Computed values

rev-vdW-DF2 predicts that the band of the Hf-N stretch of N bonded to two C and Hf (mixed with the rock of CH3 bonded to C; skeletal bend at N bonded to two C and Hf; 2 modes per cell) at the reacting site after the step Hf(NEtMe)4 → Hf(NEtMe)3* + NEtMe* on clean Si(100)-p(2×2) with buckled dimers (1.2 nm² per periodic cell) (remark: the product may have lower forms) has a harmonic wavenumber (intensity-weighted mean) of 566 cm-1.
rev-vdW-DF2 predicts that the band of the Si-I stretch of I bonded to Si (mixed with the skeletal bend at SiH2 bonded to I and O; one mode per cell) at the reacting site after the step O-H* + SiH2I2 → O-SiH2I* + HI on a-SiO2 surface at a coverage of 4.1 OH/nm² (1.5 nm² per periodic cell) (remark: such values missed their lab check in r2SCAN+rVV10; one small patch, and a learned potential made the glass; the product may have lower forms; less sure, as it couples to atoms that were held) has a harmonic wavenumber of 345 cm-1.